First-principles data

ZrNb2Al (space group P4/mmm) | PBEsol+DMFT | maximum dynamically screened moment of a d shell in the paramagnetic state 0.139 μB | maximum instantaneous local moment of a d shell 1.737 μB
(101) tetragonal Sr4IrAu surface (space group P4/mmm), d_slab = 16.9 Å | PBEsol | electronic density of states near the Fermi level (within about 0.2 eV) 0.409 states/eV per atom